First-principles data

[DFT-r2SCAN] Zr2TaC2 in C2/c, (10-1) surface: work function φ = 3.51 eV
[DFT-r2SCAN] fcc platinum, (1 1 1) surface: work function φ = 5.75 eV; vs observed: work function = 5.82 eV (fcc, single crystal, (111) face)
[DFT-r2SCAN] Cr1 Ru3 in P6₃/mmc, (101̄0) surface: work function φ = 4.56 eV
[DFT-r2SCAN] Ga3 La2 Pt4 in Cmce, (0 2 1) surface: work function φ = 4.15 eV
[DFT-r2SCAN] Al2 B2 Co3 in Cmmm, (1 0 1) surface: work function φ = 4.94 eV
[r²SCAN+rVV10] D019 Ti3In in P63/mmc, (10-10) surface: work function φ = 4.53 eV
[r²SCAN+rVV10] Ge1 In4 La3 in I4/mcm, (3 1 0) surface: work function φ = 3.55 eV
[DFT-r2SCAN] Pd1 Pt1 Si2 in P2₁/m, (1 0 1) surface: work function φ = 4.82 eV
[DFT-r2SCAN] Tb2NiSi2 in C2/m, (20-1) surface, no spin: work function φ = 2.69 eV
[DFT-r2SCAN] A15 Mo₃Ge in Pm3̄n, (1 1 1) surface: work function φ = 4.14 eV
[DFT-r2SCAN] Er6Ni2Sn in Immm, (100) surface, no spin: work function φ = 2.93 eV
[DFT-r2SCAN] Cr2 Ti1 in Fd3̄m, (1 1 1) surface, spin-unpolarized: work function φ = 3.05 eV
[DFT-r2SCAN] In1 N2 Y3 in P6₃/mmc, (101̄2) surface: work function φ = 2.98 eV
[DFT-r2SCAN] Ga2 Ge1 Pr2 in Immm, (0 1 0) surface: work function φ = 3.56 eV
[DFT-r2SCAN] Ga8 Ho3 Pd3 in Immm, (1 2 3) surface: work function φ = 4.20 eV
[DFT-r2SCAN] Ti5O2 in C2/c, (112) surface: work function φ = 3.87 eV